formula  space group  case  functional  remark  transverse orbital magnetoresistance Δρ/ρ (averaged over three axes, with field times mean free path at 100 T nm) [%]  transverse orbital magnetoresistance Δρ/ρ (averaged over three axes, with field times mean free path at 1000 T nm) [%]  longitudinal orbital magnetoresistance Δρ/ρ (averaged over three axes, with field times mean free path at 100 T nm) [%]  longitudinal orbital magnetoresistance Δρ/ρ (averaged over three axes, with field times mean free path at 1000 T nm) [%]
ε-Cu3Sn  Pmmn  r2SCAN structure, axes a < c < b  r²SCAN + Boltzmann transport with a constant mean free path  not checked against measurements  2.5  48  1.2  22
gamma′-Cu₃Al  -  r2SCAN cell and atomic positions, with b > c > a  HSE06 + Boltzmann transport with a constant mean free path  not checked against measurements  1.9  37  0.91  16
orthorhombic Ge1 Nb1 Ni1  Pnma, #62  r2SCAN-relaxed structure, b < a < c  HSE06 + Boltzmann transport with a constant mean free path  not checked against measurements  2.0  41  1.2  21
orthorhombic Ba1 Pd1 Sb2  Cmcm, #63  r2SCAN cell and atomic positions, with b > c > a  HSE06 + Boltzmann transport with a constant mean free path  not checked against measurements; without dispersion, so weakly bound layers or chains may lie too far apart  3.7  67  1.7  24
orthorhombic Co1 Nb1 Si1  Pnma, #62  r2SCAN-relaxed structure, b < a < c  LAK + Boltzmann transport with a constant mean free path  not checked against measurements  2.0  66  0.88  20
CaCd2  P63/mmc  r2SCAN structure  r²SCAN + SOC + Boltzmann transport with a constant mean free path  not checked against measurements  4.5  87  1.6  20
PdSbSe  P213  r2SCAN structure  HSE06 + Boltzmann transport with a constant mean free path  not checked against measurements  1.8  64  0.94  24
V3CP  Cmcm  r2SCAN structure, axes a < c < b  PBEsol + Boltzmann transport with a constant mean free path  not checked against measurements  2.0  45  0.92  20
tetragonal Ca4 In2 N1  I4₁/amd, #141  r2SCAN-relaxed structure  PBEsol + Boltzmann transport with a constant mean free path  not checked against measurements  2.8  60  0.40  2.8
hexagonal B3 Rh7  P6₃mc, #186  r2SCAN-relaxed structure  r²SCAN + SOC + Boltzmann transport with a constant mean free path  not checked against measurements  4.3  65  1.1  13
orthorhombic Al1 Au1 La1  Pnma, #62  r²SCAN geometry, b < c < a setting  r²SCAN + SOC + Boltzmann transport with a constant mean free path  not checked against measurements  3.8  89  1.2  20
tetragonal Pt5 Sb1 Si1  P4/mmm, #123  r2SCAN-relaxed structure  HSE06 + Boltzmann transport with a constant mean free path  not checked against measurements  1.1  33  0.40  12
tetragonal Ca5 Si3  I4/mcm, #140  r2SCAN-relaxed structure  HSE06 + Boltzmann transport with a constant mean free path  not checked against measurements; the structure isn't fully relaxed; its Fermi surface is small, so slight doping could change this greatly  2.5  140  0.40  4.5
YCo2B2  I4/mmm  r2SCAN structure  LAK + Boltzmann transport with a constant mean free path  not checked against measurements  0.33  13  0.089  2.5
orthorhombic In3 Ir1  Pnma, #62  r2SCAN-relaxed structure, c < a < b  PBEsol + Boltzmann transport with a constant mean free path  not checked against measurements  3.5  78  2.4  38
cubic Al2 Ir1 Li1  Fm3̄m, #225  r2SCAN-relaxed structure  r²SCAN + SOC + Boltzmann transport with a constant mean free path  not checked against measurements  0.26  14  0.20  9.9
PdSe  P42/m  r2SCAN structure  r²SCAN + SOC + Boltzmann transport with a constant mean free path  not checked against measurements; its Fermi surface is small, so slight doping could change this greatly; it has a gap, or nearly one, in some functional, so may be no metal  1.9  140  0.15  3.7
T2-phase Ta₅GeB₂  -  r2SCAN-relaxed structure  PBEsol + Boltzmann transport with a constant mean free path  not checked against measurements  1.9  52  0.55  9.1
CdMo6S8  R-3  r2SCAN structure  HSE06 + Boltzmann transport with a constant mean free path  not checked against measurements  1.1  32  0.78  20
tetragonal As2 Ca1 Pd2  I4/mmm, #139  r2SCAN-relaxed structure  HSE06 + Boltzmann transport with a constant mean free path  not checked against measurements  0.46  19  0.20  9.6
monoclinic Bi2 Pd5  C2/m, #12  r²SCAN geometry, b < c < a setting  r²SCAN + SOC + Boltzmann transport with a constant mean free path  not checked against measurements  2.6  65  1.5  27
Li3Tl  Fm-3m  r2SCAN structure  HSE06 + Boltzmann transport with a constant mean free path  not checked against measurements  0.46  18  0.30  9.8
Nb3Ga2  P4/mbm  r2SCAN structure  LAK + Boltzmann transport with a constant mean free path  not checked against measurements  1.5  38  0.47  7.2
face-centered cubic Li  -  r2SCAN-relaxed structure  HSE06 + Boltzmann transport with a constant mean free path  not checked against measurements  0.017  0.56  0.023  0.64